Computed values

Within r2SCAN molecular dynamics, the recoil ejection of NH3 from the surface of clean TiN(100) surface after addition of 22.4 H/nm² (recoil: 1.163 eV to whole NH3, direction: outward normal, surface attachment: 1 N-Ti bond, depth of group's N below highest atom: 0.64 Å, cell: 0.71 nm², temperature: 0 K, one trajectory) (remark: may be off, as the trajectory didn't conserve energy well) is found to have an atomic-sphere magnetic moment of the NH3 group at t = 14.8 fs of 0.00 μB, an atomic-sphere magnetic moment of the NH3 group at t = 34.3 fs of 0.00 μB, an atomic-sphere magnetic moment of the NH3 group at t = 59.8 fs of 0.00 μB, an atomic-sphere magnetic moment of the NH3 group at t = 88.3 fs of 0.00 μB and an atomic-sphere magnetic moment of the NH3 group at t = 119.8 fs of 0.00 μB.